Computed values

compound & space group & theory & elastic modulus C$_{33}$ [GPa] & elastic modulus C$_{44}$ [GPa] & ν$_H$ & polycrystalline P-wave velocity [km s⁻¹] & S-wave velocity of the polycrystalline material [km s⁻¹] & θ$_D$^el [K] \\
\hline
TlInF$_6$ & R$\bar{3}$ & PBEsol & 57.19 & 32.34 & 0.179 & 2.669 & 1.669 & 220.2 \\